Calculated properties

According to PBE0-D3(BJ)/SMD//B3LYP-D4 with no outer waters, the reaction [Zr(HPO4)(OH)2(H2O)3] + H3PO4 ⇌ [Zr(HPO4)(H2PO4)(OH)(H2O)4] in aqueous solution (ligand, in any protonation state: phosphate) (remark: not checked against measurements, and ωB97M-V/SMD's mean absolute error on binding constants is 8.1 log units) has a logarithmic equilibrium constant log K at 25 °C of 8.1.
According to optB88-vdW//rev-vdW-DF2, BH2OC(CF3)(CHC(CF3)(O)) adsorbed on the Ir(111) surface (remark: the same calculation in rev-vdW-DF2 missed its lab check on binding energies; a bond is so stretched that an adsorbate may be little more than its pieces; some starts fell apart, so it may be short-lived) has a ΔG_ads (harmonic approximation, 200 °C, 10 Pa) of -0.51 eV, a ΔG_ads (harmonic approximation, 300 °C, 10 Pa) of -0.20 eV and a ΔG_ads (harmonic approximation, 400 °C, 10 Pa) of 0.10 eV.
According to transition-state theory on rev-vdW-DF2//r²SCAN+rVV10, the reaction Mo(C6H6)2 → C12H11Mo* + H* (by C-H scission, on the surface's metal atoms) at a full inhibitor layer of acetylacetone (enol) (bound by Hacac → C5H7O2* + ½ H2; 3.4 per nm²) on pristine (100) surface of TiN (A = 1.78 nm², P = 10 Pa) (remark: not checked against measurements; a structure isn't fully relaxed; from a constrained structure, not a true saddle; its electronic state is in doubt; the final products' energy is unknown; with estimated vibrations) has a log₁₀ of the net reaction rate per surface site (s⁻¹) at 150 °C, side reactions ignored of -57.4, a log₁₀ of the net reaction rate per surface site (s⁻¹) at 250 °C, side reactions ignored of -46.4 and a log₁₀ of the net reaction rate per surface site (s⁻¹) at 350 °C, side reactions ignored of -38.9.
According to LAK on r²SCAN geometries, an In atom (bonded to 6 O; 3.59 Å from the defect) at an O vacancy (charge +2; the missing O was bonded to 2 In and 2 Ga; nearest metals Ga at 2.2 Å, In at 2.6 Å, In at 2.7 Å, Ga at 2.7 Å and Ga at 3.4 Å) in a-In-Ga-O (cation ratio In:Ga = 2:1) (remark: such values missed their lab check, which had only other elements; a learned potential made the glass) has a ¹¹⁵In NQCC (C_Q) of -159 MHz.
According to RPBE on rescaled rev-vdW-DF2 geometries, Al-doped Ru(10-11) (one substitutional dopant, site 4.4 Å below the surface) (remark: the same calculation in rev-vdW-DF2 missed its lab check on pure metals) has an E_f(Al_Ru) with respect to solid Al and Ru of -0.70 eV.
At the a collision-limit estimate on ωB97M(2)//PBE0-D3(BJ) level, the gas-phase reaction CrO2(NEtMe)2 → CrO2(NEtMe) + NEtMe (remark: not checked against measurements; far from the other functionals) shows a log10(k∞,max/s⁻¹) at 200 °C of -11.2, a log10(k∞,max/s⁻¹) at 300 °C of -5.7 and a log10(k∞,max/s⁻¹) at 400 °C of -1.8.
At the one-shot HSE06 on r²SCAN+rVV10 orbitals and geometries level, a free-standing (100) film of 6 cation layers cut from tetragonal (P42/nmc) Hf0.5Zr0.5O2 (indexed on a 3.6 × 3.6 × 5.2 Å cell, Hf and Zr in alternate planes, bare) (remark: not checked against measurements) shows a bulk energy of the parent phase with respect to monoclinic P21/c bulk of 125.5 meV per cation.
According to HSE06 (relaxed in HSE06), N-doped amorphous Ga-Zn-O (one N_O, Ga:Zn = 1:1) (on O site, pre-defect bond distances to Ga/Zn/Zn = 1.79/1.90/1.95 Å, EC − EF = 0, w.r.t. ½N2 and ½O2) (remark: a learned potential made the glass; not checked against measurements, and a related check on crystals missed; one site in one model; includes a lasting rearrangement of the glass) has a charged-state formation energy (q = +1) of 5.87 eV.
According to rev-vdW-DF2, pseudomorphic Pb on clean TaC(100) (remark: the same calculation in r2SCAN+rVV10 missed its lab check on wetting) has a ΔEf (ML 1) per atom vs. unstrained bulk metal, negative for wetting of 0.01 eV and a difference in surface energy between the 1 ML-covered and clean substrate, film atoms referenced to the bulk metal of 0.01 J/m².
According to PBEsol on rescaled r²SCAN geometries (VASP), Tl substituting for Ge at the (111) coherent twin boundary in germanium (Ge) [Fd-3m, #227] (net charge -1, measured from its energy on the bulk site) (remark: not checked against measurements) has a segregation energy in a hexagonally stacked layer 1.2 Å from the fault centre of -0.024 eV and a site energy ΔE in a cubic (ABC) stacking environment, 2.1 Å from the central plane of the planar defect of 0.012 eV.
At the r²SCAN on HSE06 geometries level, Al on Si's site next to N on Si's site in diamond cubic Si [Fd-3m] (charge -1, spin 1/2, about Cs symmetry, nucleus: Si with 4 Si at 2.36 Å, 5.87 Å from the atom with the most spin) shows an atomic spin population (Voronoi partitioning) of 0.017 electrons.
According to ωB97M-V//ωB97X-D3(BJ), the gas-phase dissociative electron attachment e⁻ + SiCl2(NCMe) → SiCl(NCMe) + Cl⁻ (NCMe: acetonitrile) (remark: not checked against measurements) has a thermochemical threshold at 0 K of 0.58 eV.
According to DFT-r2SCAN, a Si dangling bond (backed by two Ge and one Si) with Al in place of the Si near the interface of HfO2/SiO2 on Si0.75Ge0.25(001) strained to Si (d = 0.6 Å from interface 4 into Si0.75Ge0.25, lower Si0.75Ge0.25(001)/SiO2 interface) (remark: one site in one model; shallow levels aren't counted) has a defect charge q stable over the whole Si0.75Ge0.25 bandgap of 0.00 e.
At the PBE0-D3(BJ)//ωB97X-D3(BJ) level, electron-impact ion-pair formation from gas-phase WO2I2 giving WOI2⁺ and O⁻ (remark: not checked against measurements) shows a thermochemical threshold at 0 K of 13.66 eV.
At the r²SCAN on HSE06 geometries level, the N_O–Ga_Zn pair in indium gallium zinc oxide (InGaZnO4) [P2/m, #10] (Ga and Zn ordered in rows, charge +1, spin 1/2, on the O site with 2 Ga and 2 Zn at a mean 2.03 Å, about Cs symmetry, nucleus: Ga with 3 O at 1.86 to 1.91 Å and 1 N at 1.93 Å, part of the defect, 1.93 Å from the atom with the most spin) (remark: the isotropic part lacks core polarization; in a test radical the isotropic part was over 25% off the all-electron value) shows an isotropic hf interaction constant a of ⁶⁹Ga of -125 MHz and a dipolar hyperfine coupling T(⁶⁹Ga) (A∥ = A_iso + 2T) of 1.81 MHz.
According to r²SCAN+rVV10//rev-vdW-DF2, the loss of one O atom from adsorbed MoOCl4 to the Mo(110) surface, leaving MoCl4* and O*, at a boron precoverage of 23.2 atoms per nm² (A = 1.12 nm²) (remark: the same calculation in rev-vdW-DF2 missed its lab check on clean surfaces' barriers; an earlier saddle may be higher) has an ETS relative to the gas-phase reactant of -1.41 eV.
According to r²SCAN+rVV10, one N2 molecule in amorphous Ta2O5 network (passing through a ring of 6 Ta and 6 O at one periodic cell's bottleneck, centred 1.48 Å from the nearest atom of the undisturbed structure, closest contact 2.38 Å between N of the gas and O of the glass) (remark: a learned potential made the glass; bonds of the glass change; a lower path may be missing) has a jump distance of 6.4 Å, a maximum net displacement of a glass atom in the jump over the barrier of 1.1 Å, a migration energy Em for that individual jump from its shallower side, computed with coarser settings of 0.58 eV and a saddle-point energy of that single hop relative to its lower-energy endpoint (lower-precision settings) of 2.50 eV.
According to harmonic transition-state theory on optB88-vdW//rev-vdW-DF2, the decomposition of surface-bound Si3H8 to surface-bound SiH3SiH2 and SiH3 on silicon-terminated Mo3Si(110) (remark: the same calculation in rev-vdW-DF2 missed its lab check on barriers; an adsorbate has partly split; an earlier saddle may be higher; it probably has a faster way to split) has a log10 of the backward rate constant in site⁻¹ s⁻¹ at 300 °C and unit coverages of 2.0.
According to B2GP-PLYP-D3(BJ)//ωB97X-D3(BJ), the OH⁻ + Sn(OH) fragmentation channel in DEA to gaseous Sn(OH)2 (remark: not checked against measurements) has a thermochemical threshold at 0 K of 2.36 eV.
According to r²SCAN+rVV10//rev-vdW-DF2, the dissociation of adsorbed Ta(CH3O)2N to adsorbed Ta(CH3O)N and CH3O on N-terminated ε-TaN(10-11) (remark: the same calculation in rev-vdW-DF2 missed its lab check; an earlier saddle may be higher) has a forward activation barrier from the adsorbed reactant of 1.01 eV.
At the RPBE//rev-vdW-DF2 level, Al(CH3) adsorbed on Co(0001) (A = 0.85 nm²) (remark: not checked against measurements) shows an adsorbate formation energy averaged over the layer, 1.2 nm⁻², with chemical potentials set by Al(s), CH4(g) and H2(g) of -0.26 eV, an adsorbate formation energy averaged over the layer, 3.5 nm⁻², with chemical potentials set by Al(s), CH4(g) and H2(g) of -0.26 eV, an adsorbate formation energy averaged over the layer, 4.7 nm⁻², with chemical potentials set by Al(s), CH4(g) and H2(g) of -0.25 eV, an adsorbate formation energy averaged over the layer, 5.9 nm⁻², with chemical potentials set by Al(s), CH4(g) and H2(g) of -0.21 eV, an adsorbate formation energy averaged over the layer, 7.1 nm⁻², with chemical potentials set by Al(s), CH4(g) and H2(g) of -0.16 eV and an adsorbate formation energy averaged over the layer, 8.2 nm⁻², with chemical potentials set by Al(s), CH4(g) and H2(g) of -0.04 eV.
At the RPBE + defect scattering theory level, Ni vacancy in NiSi [Pnma] (remark: not checked against measurements) shows an average residual resistivity per at.% over crystal directions, dilute limit of 10.8 μΩ cm per at.%.
At the PBEsol ΔSCF on r²SCAN+rVV10 geometries level, a surface O atom (bonded to 3 Ti, and to Hf of the adsorbate; 1.1 Å below the adsorbate-free surface's top heavy atom) beside the adsorbed product of the step HfCl4 → HfCl3* + Cl* on clean rutile TiO2(110) surface (adsorbed at a surface density of 0.87 × 10¹⁴ per cm²) (remark: its lab check passed, but had no case like this; the product may have lower forms) shows an EB(O 1s) (adsorbate-free surface E_vac = 0, calibrated to one experimental line) of 536.27 eV and an oxygen 1s core-electron binding energy shift (ΔCEBE) from the same level in the substrate of 0.15 eV.
At the HSE06 ΔSCF on r²SCAN+rVV10 geometries level, an O atom (bonded to C and Si, and to Hf of the surface; one of 2 alike) of intact adsorbed Si(OEt)4 on hydroxylated m-HfO2(-111) with terminal and bridging OH coverages of 2.3 and 2.3 nm⁻² (adsorbed at a surface density of 0.76 × 10¹⁴ per cm²) (remark: not checked against measurements) shows an O 1s XPS chemical shift with respect to gaseous tetraethyl orthosilicate (O bonded to C and Si) of -0.81 eV.